{"formula": "potassium strontium ruthenium oxide KSrRuO4", "sg": "P4/nmm", "xc": "r2SCAN", "theoretical lowest direct bandgap [eV]": 0.67}